| compound | case | functional | remark | result |
|---|---|---|---|---|
| methylated amorphous SiO2 (a model of SiOCH), with 2.8 Si-CH3 and 1.4 OH per nm², carrying the product of O-H* + MoCl5 → O-MoCl4* + HCl | reaction MoCl4* + H2 → MoHCl3* + HCl, 1.45 nm² cell, gas at 10 Pa | transition-state theory on rev-vdW-DF2//r²SCAN+rVV10 | not checked against measurements; from a constrained structure, not a true saddle; one patch of a glass that a learned potential made; the reference surface relaxed to a lower form; the slab may have a lower form; with estimated vibrations | log10(r_net / s⁻¹) per site at 150 °C, competing reactions neglected -5.8; log10(r_net / s⁻¹) per site at 250 °C, competing reactions neglected -4.0; log10(r_net / s⁻¹) per site at 350 °C, competing reactions neglected -2.7; log10(r_net / s⁻¹) per site at 450 °C, competing reactions neglected -1.7 |
| amorphous InGaZnO4 | O atom (bonded to 1 In and 2 Ga; 3.15 Å from the defect) at an O vacancy holding one H (charge +1; as H on metal; the missing O was bonded to 2 Ga and 1 Zn; nearest metals Ga at 1.8 Å, Zn at 1.8 Å, Ga at 2.9 Å, Zn at 3.8 Å and Ga at 3.9 Å) | r2SCAN | not checked against measurements; a learned potential made the glass; without the cell's charged background, about 0.2 eV higher per unit of positive charge; with the core hole its sign may differ | O 1s binding energy shift without final-state effects, relative to the O average in the defect-free film 0.43 eV; defect-induced initial-state shift in the O 1s binding energy of the same atom 0.08 eV |